Computed values

Task: estimate the DFT (LDA) result for Ag$_{3}$Ni$_{2}$Co$_{3}$ (Cmmm) (remark: doubtful: the cell and its end members may not have kept one structure).
Answer: energy of mixing ΔE$_{mix}$ (reference states: Ni$_{5}$Ag$_{3}$ and Co$_{5}$Ag$_{3}$, both in space group Cmmm) 16.63 meV atom⁻¹